First-principles data

1. Ru growth on Ru(0001) by thermal ALD, half-cycle A: RuOF<sub>4</sub>, half-cycle B: Al(CH<sub>3</sub>)<sub>3</sub>, doses: 10 Pa for 2 s then 100 Pa for 10 s, with 5 s purges: a mean-field microkinetic model on r²SCAN+rVV10//rev-vdW-DF2 (worse than guessing on published processes) (remark: this model missed its lab check; no growth of Ru, with solid C favoured; that may be false, as this functional puts deposition too far uphill) net growth per cycle of ruthenium at a deposition temperature of 100 °C 0.00 atoms/nm²